Calculated properties

At the r2SCAN shifted to the HSE06 gap level, La2NCl2F (Ibam) shows an energy at which direct absorption first reaches 1 per micrometre of 4.60 eV, a calculated absorption onset relative to the band gap of 0.86 eV, an energy at which direct absorption first reaches 10 per micrometre of 4.95 eV, a direct absorption coefficient at 589 nm of 0.00 per μm and an ideal PCE at 0.5 μm absorber thickness (direct transitions only) of 0.0 %.
According to r²SCAN, the Sc-Pt-Sn compound Sc2PtSn (P4/mmm) has an average Sc Bader charge of 1.54 e, an average Pt Bader charge of -1.88 e and an average Sn Bader charge of -1.19 e.
At the r2SCAN+U level, RbCrC2O6 (R-3) shows a number of electrons in occupied 2p states per O atom of 4.8 and a band center ε_2p − E_VBM of occupied O states of -3.61 eV.
At the r²SCAN level, the Sc-Pt-Ga compound Sc4Pt7Ga6 (Im-3m) shows an unscreened free-carrier plasma energy ħω_p of 2.95 eV, a lowest-energy plasmon of 14.71 eV, an absorptance averaged over the solar spectrum in the opaque limit of 48 %, a T_lum (film thickness 10 nm) of 25 % and an average interband ε₂ between 800 and 2500 nm of 23.
According to r²SCAN, the Mg-Cu-In compound MgCu2In2 (P-3m1) has a B0 of 80 GPa.
According to r²SCAN, Ba2Mg6Si3 (P-62m) has an average interband ε₂ between 800 and 2500 nm of 15.
According to r²SCAN, the Ba-Pd-In compound Ba2Pd2In (Cmmm) has a NN Pd–In separation of 2.80 Å and a NN Ba–Pd separation of 3.26 Å.
At the r²SCAN level, La2MgRh4As3 (P-4m2) shows an electric field gradient Vzz at La of 5.00 ×10²¹ V/m², an EFG asymmetry (La) of 0.15, an absolute value of the nuclear quadrupole coupling constant of lanthanum of 24.9 MHz, a max. NQR freq. (La) of 5.32 MHz, an electric field gradient Vzz at Mg of -0.24 ×10²¹ V/m² and an EFG asymmetry (Mg) of 0.00.
According to r2SCAN+rVV10, thallium gold chloride (TlAuCl3) (C2/m) has a NN Au–Cl separation of 2.28 Å and a NN Tl–Cl separation of 3.18 Å.
At the r²SCAN level, the Sr-Zn-Sn-Bi compound Sr2Zn4Sn3Bi (P-4m2) shows a calculated bandgap of 0.00 eV.
At the r²SCAN level, gold indium phosphide (AuInP2) (C2/m) shows a B0 of 66 GPa.
According to HSE, strontium lanthanum tantalum nitride (Sr2LaTaN4) (Pmn2_1) has a calculated minimum vertical gap between the valence and conduction bands of 2.80 eV, a calculated Eg^SOC of 2.77 eV and a calculated lowest direct energy gap with spin–orbit effects of 2.80 eV.